DFT results

With HSE06 on r2SCAN geometries, we obtain for an extra Co atom in borophosphosilicate glass with three B and two P to 14 Si (charge +2, Fermi level at mid-gap, mean over cells' lowest sites) (remark: not checked against measurements; the glass is a bond-switching model) a solution energy relative to a free cobalt atom of -2.04 eV.
Calculations on interstitial In in MoC (space group P-6m2) with RPBE on r2SCAN geometries (remark: not checked against measurements; it pushes an atom of C off its site) yield a solution energy of In relative to bulk In of 11.97 eV.
Calculations on Bi on B's site in ZrB2 (space group P6/mmm) (rich limits set by the pure elements or spontaneous vacancies, ignoring other compounds) with RPBE on r2SCAN geometries (remark: not checked against measurements; may not be converged with the cell's size) yield a dissolution energy of Bi from bulk Bi (Zr-rich) of 8.43 eV and a dissolution energy of Bi from bulk Bi (B-rich) of 9.92 eV.
Calculations on a substitutional indium impurity at the ruthenium site in cubic RuSi (space group Pm-3m, No. 221) (rich limits set by the pure elements or spontaneous vacancies, ignoring other compounds) with r²SCAN (remark: not checked against measurements; may not be converged with the cell's size) yield a dissolution energy of In from bulk In (Ru-rich) of 4.59 eV and a dissolution energy of In from bulk In (Si-rich) of 4.32 eV.